P21/m Bi2In4S9(101) on R-3m RbDyS2(0001) was studied in r²SCAN+rVV10, where its work of separation equals 0.80 J/m², its shortest distance across equals 2.85 Å and its interface dipole equals 2.64 eV.
Ba2ZnSb2(110) [Ibam]/SrF2(111) [Fm-3m] was studied in r²SCAN+rVV10, where its work of separation equals 0.30 J/m², its shortest distance across equals 2.79 Å and its interface dipole equals 0.15 eV.
MnAl(201) [P4/mmm]/CsPbF3(110) [Pm-3m] was studied in r²SCAN+rVV10 (remark: this method failed a lab check: work of separation), where its work of separation equals 0.84 J/m².
Within r²SCAN+rVV10, TiB(001) [Pnma]/SrTiO3(100) [Pm-3m] (remark: this method failed a lab check: work of separation) is found to have a work of separation of 2.83 J/m².